Simulation summary

According to DFT (r2SCAN), Sc4Rh2AuIn (space group R-3m) has a bare intraband plasma frequency ħω_p of 4.93 eV, a lowest of the three principal unscreened plasma energies of 4.57 eV, a lowest plasmon frequency of 12.37 eV, a −ε′/ε″ (633 nm) of 0.04, an α_s (opaque sample) of 42 % and a daylight transmission at 10 nm thickness of 49 %.
At the DFT (r2SCAN) level, SrZn2SnGe (space group I4mm) shows a color coordinate L* of 78, a color coordinate a* of 1, a CIELAB b* (+ yellow, − blue) of -7 and a CIE 1976 a,b chroma of 7.
According to r2SCAN+rVV10, Cs3Hg2Cl2F5 (space group I4/mmm) has a G-modulus of 10.1 GPa, a tensile modulus of 27.4 GPa, a Poisson's ratio ν of 0.36, a ρ_calc of 5.80 g/cc, a bulk modulus −V(∂P/∂V) of 33.5 GPa and a universal anisotropy index A^U of 4.8.
At the r2SCAN+rVV10 level, stannous sulfate (space group P-1) shows a stiffness matrix element C45 of 3.7 GPa, a stiffness matrix element C46 of 4.5 GPa and a stiffness matrix element C56 of 6.5 GPa.
According to DFT (r2SCAN), CaNiGeSi2 (space group I4mm) has an avg. Bader vol. (Ca) of 12.9 Å^3, an avg. Bader vol. (Ni) of 15.8 Å^3, an avg. Bader vol. (Ge) of 20.7 Å^3 and an avg. Bader vol. (Si) of 16.7 Å^3.
According to DFT (r2SCAN), CoCrTe6 (space group R-3) has a magnitude of e²qQ/h at the Cr site of 1.26 MHz, a highest Cr NQR frequency of 0.675 MHz, an electric field gradient (EFG) V_zz at tellurium nuclei of 37.9 ×10²¹ V/m² and a η_Q(Te) of 0.63.
At the DFT (r2SCAN) level, Cs(H3PO4)(H2PO4) (space group P21/c) shows a stiffness matrix element C46 of 0.6 GPa.
According to DFT (r2SCAN), Hf4PtAg (space group P4/mmm) has a color coordinate L* of 79, a color coordinate a* of -6, a CIELAB b* (+ yellow, − blue) of 5 and a CIE 1976 a,b chroma of 8.